Calculated properties

(110) GaAs capped with HfO2, Hf atom (bonded to 5 O at 2.01 to 2.35 Å and 2 As at 2.80 to 2.96 Å; 1.1 Å into the amorphous HfO2 from the interface) in a stack by HSE06 hybrid DFT (remark: one small model of the interface) => IAO-derived net atomic charge q(Hf) in the ground state 1.41 e